bare (0001)-oriented cobalt surface, surface Co atom (bonded to 9 Co, and to Cl and W of the adsorbate; 0.2 Å above the adsorbate-free surface's top heavy atom; one of 3 alike) beside intact adsorbed WCl5, coverage = 1.19/nm2 by PBEsol ΔSCF on r2SCAN+rVV10 geometries (remark: its lab check passed, but had no case like this; its calibration, in a metal, may not carry over; about the mean of a spin-split line) → binding energy of the Co 2p3/2 photoemission line (zero at the Fermi level, calibrated using one measured line) 778.21 eV
first intermediate on the Si–N cleavage pathway for H$_2$F$_3$⁻ attack on the SiN_x model cluster Si(NH$_2$)F$_2$-N(SiH$_3$)$_2$ in water, 3 further explicit waters, etchant at 1 mol/L, associative path; at this point: adduct by B3LYP-D4/C-PCM → Si-N bond distance (bond to the leaving group) 1.743 Å
Si on Ga's site with added H near the interface of pseudomorphic Al0.25Ga0.75N on GaN(0001), interface 1 (Al$_{0.25}$Ga$_{0.75}$N on Ga-polar GaN(0001)), 3.6 Å into the GaN by HSE06 (remark: one site in one model; the passivant doesn't stay bonded at the defect) → integrated spin density in charge state +1 1 Bohr magnetons, largest local magnetic moment by Hirshfeld analysis, on H, charge state +1 0.34 Bohr magnetons
clean InN(000-1)-2×2 with In adatoms, reaction SiH4(g) → SiH3* + H* (dissociative adsorption; SiH3 goes to the N rest atom and H to the In adatom) at an adatom and the nearest rest atom (bare In and bare N), 1.30 nm² cell by rev-vdW-DF2//r2SCAN+rVV10 (remark: not checked against measurements) → adsorption energy prior to reaction, negative for binding -0.56 eV, reaction energy from separated reactants to product -2.87 eV
WBr₅* dissociation into WBr₄* and Br* on the Si-terminated (112) surface of tetragonal WSi₂ with 6.4 preadsorbed Cl atoms per nm², slab cell with a surface area of 1.24 nm² by optB88-vdW//rev-vdW-DF2 (remark: the same calculation in rev-vdW-DF2 missed its lab check on clean surfaces' barriers; the layer has a lower arrangement that the search missed; the surface itself rearranges; the layer rearranges into a higher form than its reference, and a lower one may exist; may include a further rebuilding of the surface; it binds differently on the clean surface) → change in transition-state energy from the clean surface, with both energies relative to the gas 2.59 eV
tetragonal Ti$_2$CN (space group I4$_1$/amd, no. 141), Fe diffusing by the vacancy mechanism, ordered alloy, substitutional on the Ti site, paired with a Ti vacancy by RPBE on r2SCAN geometries (remark: the same calculation in r2SCAN missed its lab check; diffusion in real samples may be far faster) → equilibrium-vacancy diffusion activation energy with μ_Ti set to bulk Ti 8.43 eV
Se substituting for Cu at the Σ5 (210)[001] symmetric tilt grain boundary in fcc Cu, one Se atom per 0.14 nm² of boundary, pulled along its normal at 0 K with the lateral lattice held, 30-site bicrystal 3.6 Å across at its narrowest with boundaries 12 Å apart by RPBE (remark: not checked against measurements; the boundary with Se gave way in part first, so it may depend much on the loading steps; less sure, as a step didn't converge) → change in peak tensile stress relative to the pristine grain boundary -57.7 %
isolated Cs atom on defective free-standing ML 1T-ZrS$_2$ (one V_S, upper S sublayer), binding site reached from above the sheet by r2SCAN+rVV10 → Bader charge of Cs 0.88 e, shortest Cs-S distance 3.90 Å, shortest Cs-Zr distance 4.31 Å
hexagonal lanthanum oxide, vacancy–N defect pair (Vac$_\text{O}$–N$_\text{O}$), charge 0, spin 1/2, on the O site with 6 La at a mean 2.73 Å and the O site with 4 La at a mean 2.39 Å, about Cs symmetry, nucleus: La with 6 O at 2.30 to 2.73 Å, with the most spin by DD-PBE0 on HSE06 geometries (remark: the isotropic part lacks core polarization) → ¹³⁹La Fermi contact hyperfine coupling 140 MHz, axial component T of the ¹³⁹La A-tensor (A∥ = a$_{iso}$ + 2T) 23.7 MHz
elementary step CH$_3$CH(CH$_3$)OH* → CH$_3$C(CH$_3$)OH* + H* on the Ir(111) surface precovered by 2.5 Me-amd nm⁻², 1.61 nm² cell, Me-amd: N,N'-dimethylacetamidinate by harmonic transition-state theory on rev-vdW-DF2 (remark: this method missed its lab check on clean surfaces' barriers; may be too fast, as any rise to the separated fragments isn't counted) → log10 k$_f$(200 °C) in s⁻¹ 2.9, log10 k$_f$(300 °C) in s⁻¹ 4.5, log10 k$_f$(400 °C) in s⁻¹ 5.6
amorphous gallium zinc oxide with an atomic Ga:Zn ratio of 1:1, O atom (bonded to 3 Ga and 1 Zn; to 2 Ga and 1 Zn without the defect; 2.92 Å from the defect) at an O vacancy (charge +2; the missing O was bonded to 2 Ga and 1 Zn; nearest metals Zn at 2.0 Å, Ga at 2.2 Å, Ga at 2.9 Å, Zn at 3.3 Å and Ga at 3.5 Å) by LAK on r2SCAN geometries (remark: such values missed their lab check; a learned potential made the glass) → ¹⁷O quadrupolar coupling constant C_Q 2.38 MHz
reaction Co(Me-amd)2* → Co(CH3NC(CH2)NCH3)(Me-amd)* + H* on Si-terminated CoSi2(111) precovered with 5.4 CH3 per nm², 1.49 nm² cell, Me-amd: N,N'-dimethylacetamidinate by harmonic transition-state theory on rev-vdW-DF2 (remark: this method missed its lab check on clean surfaces' barriers; the surface itself rearranges; an adsorbed state may be short-lived; may be too fast, as any rise to the separated fragments isn't counted) → log10 k$_f$(200 °C) in s⁻¹ -0.5, log10 k$_f$(300 °C) in s⁻¹ 1.7, log10 k$_f$(400 °C) in s⁻¹ 3.3
the reaction MoBr2* + H* → MoBr* + HBr* on Si-terminated Mo5Si3(110) by harmonic transition-state theory on RPBE//rev-vdW-DF2 (remark: no saddle, and the path may rise further) → log10 k$_{fwd}$ (s⁻¹ per site, unit coverages) at 200 °C -8.6, log10 k$_{fwd}$ (s⁻¹ per site, unit coverages) at 300 °C -4.5, log10 k$_{fwd}$ (s⁻¹ per site, unit coverages) at 400 °C -1.6, log10 of the backward rate constant in site⁻¹ s⁻¹ at 300 °C and unit coverages 13.1
O-vacancy defect near the interface of an amorphous La$_2$O$_3$ film on amorphous HfO$_2$, a-La$_2$O$_3$ side, 1.5 Å from interface 2, local coordination 1 Hf + 2 La by TASK (remark: one site in one model; a lower structure may be missing; the same calculation in HSE06 missed its lab check) → thermodynamic charge-state transition energy (+2/+1) measured from the valence band top of amorphous La$_2$O$_3$ 3.35 eV
initially unpassivated In$_{0.5}$Ga$_{0.5}$As(110) with chlorine adsorbed to an areal density of 12.3 atoms/nm², reaction Cl(g) → Cl(surface), 1.46 nm² supercell by HSE06//r2SCAN+rVV10 (remark: r2SCAN+rVV10 missed its lab check on metals; a rebuilt layer, which a real surface needn't reach; the alloy is an ordered stand-in) → mean reaction energy between zero coverage and this coverage -2.74 eV
interstitial O near the interface of SiO2 on Si0.75Ge0.25(110) strained to Si, 3.3 Å into the amorphous SiO2 from interface 1, bonded to 2 Si at charge 0, bonded to 2 Si at charge -2 by r2SCAN (remark: one site in one model; one charge is only metastable; its rebonding leaves an atom further out short of a bond; not converged with the cell's size; the same calculation in HSE06 missed its lab check) → -1/-2 trap level above the Si$_{0.75}$Ge$_{0.25}$ valence band edge 0.74 eV
β-ZrF$_4$($\bar{1}$11) surface, reaction Zr* + 4 F* + 4 SiI4(g) → Zr vacancy + ZrI4(g) + 4 SiFI3(g) at a top Zr atom (originally bonded to 6 F), 1.80 nm² supercell by r2SCAN+rVV10 (remark: this method missed its lab check on which materials etch) → ΔE$_{overall}$ per atom removed 1.60 eV
aqueous species Sc(C$_2$HO$_4$)(H$_2$O)$_5$²⁺, distorted pentagonal bipyramidal, singlet, ligand bound by 2 carboxyl O, protonated at carboxyl O; ligand, in any protonation state: oxalate by B3LYP-D4/C-PCM with no outer waters → Sc–O(carboxy) bond length, shortest 2.128 Å, longest bonded Sc–O(carboxy) distance 2.261 Å, minimum Sc–O(H2O) bond distance 2.154 Å, Sc–H2O bond length (max) 2.224 Å
α-cristobalite SiO2(101) with 4.9 single silanols per nm², reaction Ta-O-H* + InMe3 → Ta-O-InMe2* + CH4 (next cycle's ligand exchange; following O-H* + TaCl5 → O-TaCl4* + HCl and then O-TaCl4* + H2O → O-TaCl3(OH)* + HCl and then O-TaCl3(OH)* + H2O → O-TaCl2(OH)2* + HCl and then O-TaCl2(OH)2* + H2O → O-TaCl(OH)3* + HCl and then O-TaCl(OH)3* + H2O → O-Ta(OH)4* + HCl; the grafted Ta is bonded to one O and one OH of the surface), 1.63 nm² cell by transition-state theory on r2SCAN+rVV10 (remark: this method missed its lab check on barriers) → log10 of the first-order rate constant in s⁻¹ for barrier crossing from the adsorbed state at 100 °C 9.7, log10 of the first-order rate constant in s⁻¹ for barrier crossing from the adsorbed state at 200 °C 10.2, log10 of the first-order rate constant in s⁻¹ for barrier crossing from the adsorbed state at 300 °C 10.5, log10 of the first-order rate constant in s⁻¹ for barrier crossing from the adsorbed state at 400 °C 10.7
amorphous indium gallium zinc oxide with an atomic ratio of In:Ga:Zn = 2:3:1, In atom (with a share of the trapped electrons; neighbours O at 2.14, 2.15, 2.18 and 2.19 Å; nearest metal Ga at 2.68 Å; 1.75 Å from the defect) at an O vacancy (charge 0; the missing O was bonded to 1 In and 2 Ga; nearest metals Ga at 1.6 Å, In at 1.7 Å, Ga at 2.2 Å, Zn at 2.9 Å and In at 3.1 Å) by LAK ΔSCF on r2SCAN geometries (remark: not checked against measurements; a learned potential made the glass) → ΔE$_B$(In 3d) with respect to the pristine-film In average -0.24 eV
wurtzite aluminum nitride (space group P6$_3$mc, no. 186), W-for-Al substitution (W$_\text{Al}$), charge +2, spin 1/2, about Cs symmetry, nucleus: Al with 4 N at 1.85 to 1.94 Å, 3.21 Å from the atom with the most spin, mean of 2 alike by HSE06 → quadrupole coupling constant C$_Q$(²⁷Al) 7.59 MHz, asymmetry parameter of the electric-field-gradient (EFG) tensor 0.51, Voronoi spin population of the atom 0.009 electrons, s-orbital spin population in the atom's PAW sphere 0.003 electrons, p-orbital spin population in the atom's PAW sphere 0.005 electrons, d-orbital spin population in the atom's PAW sphere 0.001 electrons
CH2CHNCH2 adsorbed on Al-terminated NiAl(100) by RPBE//rev-vdW-DF2 (remark: the same calculation in rev-vdW-DF2 missed its lab check on binding energies) → harmonic Gibbs free energy of adsorption at 10 Pa and 200 °C -0.94 eV, harmonic Gibbs free energy of adsorption at 10 Pa and 300 °C -0.64 eV, harmonic Gibbs free energy of adsorption at 10 Pa and 400 °C -0.35 eV
amorphous phase of SrTiO$_3$, reaction Sr-O + H2 → Sr-H + H-O of one molecule with one Sr-O bond, lowest among the bonds of this kind examined by PBE0-D3(BJ) on r2SCAN+rVV10 geometries (remark: barely checked against measurements; a learned potential made the glass; probably about 0.2 eV too low, to judge by coupled cluster on molecules; the search is unsure in glasses with a metal; reducing the cations instead may be far more favourable; the attacked bond doesn't fully break) → TS energy (relative to the isolated molecule and bare glass) 0.14 eV
isolated slab with 6 metal-atom layers built from bulk antipolar Pbca ZrO$_2$ in the (010) orientation, Miller indices referred to a 10.1 × 5.3 × 5.1 Å cell, 2 HF adsorbed per 51 Å² surface cell on each side by r2SCAN+rVV10 (remark: not checked against measurements; sensitive to the arrangement of H) → abs. face-to-face vacuum-level offset 0.01 eV
HN(CH$_3$)$_2$ on the Al-terminated (110) surface of D0₂₃ ZrAl$_3$ by optB88-vdW//rev-vdW-DF2 (remark: the same calculation in rev-vdW-DF2 missed its lab check on binding energies) → harmonic Gibbs free energy of adsorption at 10 Pa and 200 °C 0.00 eV, harmonic Gibbs free energy of adsorption at 10 Pa and 300 °C 0.25 eV, harmonic Gibbs free energy of adsorption at 10 Pa and 400 °C 0.50 eV
Si on Al's site near the interface of Al2O3 on Si(001), lower Si(001) face, interface 2 with a-Al$_2$O$_3$, site 1.6 Å into the Al$_2$O$_3$, bonded to 4 O by HSE06 (remark: one site in one model; shallow levels aren't counted) → stable defect charge state q from VBM to CBM of Si 1 e
Sc-doped polar orthorhombic HfO$_2$ (Pca2₁) with Sc on 12.5% of cation sites and charge-compensating vacancies on 3.12% of O sites, uniform switching through the tetragonal structure, (111) film, ε$_{biax}$ = +2%, one quasirandom Hf$_{28}$Sc$_4$O$_{62}$ cell by r2SCAN+rVV10 (remark: the tetragonal structure is distorted) → mean anion displacement relative to the cations 0.466 Å, path-averaged dynamical charge of the anion -1.95 e
pre-reactive complex for the protonolysis reaction TaCl$_5$ + CH$_3$SH → Ta(CH$_3$S)Cl$_4$ + HCl in the gas phase, singlet state by PBE0-D3(BJ)//ωB97X-D3(BJ) (remark: not checked against measurements) → enthalpy relative to the separated reactants at 298 K -74.8 kJ/mol
bare (0001)-oriented rhenium surface, ordered monolayer of the amine C8H19N (R-NH2 → RNH2*, R = octyl) by BEEF-vdW on rev-vdW-DF2 geometries (remark: not checked against measurements; a small difference, which magnifies errors) → reaction energy per additional molecule as coverage goes from 3.81 to 4.36 nm⁻² (negative if favourable) -0.2 eV, reaction energy per additional molecule as coverage goes from 4.36 to 5.08 nm⁻² (negative if favourable) -0.5 eV
β-gallium oxide (space group C2/m, no. 12), Ge–Ca defect pair (Ge$_\text{Ga}$–Ca$_\text{Ga}$), charge +1, spin 1/2, on the Ga site with 4 O at a mean 1.84 Å and the Ga site with 6 O at a mean 2.00 Å, about C1 symmetry, nucleus: Ge with 4 O at 1.73 to 1.77 Å, part of the defect, 4.85 Å from the atom with the most spin by r2SCAN on HSE06 geometries (remark: the isotropic part lacks core polarization) → isotropic ⁷³Ge hyperfine constant 0.12 MHz, b(⁷³Ge) (hyperfine tensor with A∥ = a + 2b) -0.02 MHz
hydroxylated α-Al2O3(0001), with 15.3 bridging OH per nm², reaction O-AlMeCl* + O3 → O-AlCl(OOOMe)* (oxidant's insertion; following O-H* + AlMe2Cl → O-AlMeCl* + CH4; the grafted Al is bonded to one O and two OH of the surface), 1.37 nm² cell by HSE06-D3(BJ)//r2SCAN+rVV10 (remark: not checked against measurements; a barrierless path may exist; a higher saddle may lie on the way; its electronic state is in doubt; one determinant describes ozone poorly; the saddle covers only a later part of the step) → activation barrier from the start of the path 0.20 eV
rock salt magnesium oxide, Li–Li defect pair (Li$_\text{Mg}$–Li$_\text{Mg}$), charge 0, spin 1, about D2h symmetry, nucleus: O with 4 Mg at 2.09 to 2.12 Å and 2 Li at 2.38 to 2.39 Å, with the most spin, mean of 2 alike by HSE06 (remark: HSE06, which gave the structure, may spread the hole too far) → isotropic part of the ¹⁷O hyperfine tensor -18.1 MHz, ¹⁷O anisotropic hfi parameter (A∥ − a)/2 -55.4 MHz, ¹⁷O quadrupole coupling constant -14.5 MHz, asymmetry parameter of the electric-field-gradient (EFG) tensor 0.04, Voronoi spin population of the atom 0.733 electrons, s-orbital spin population in the atom's PAW sphere 0.010 electrons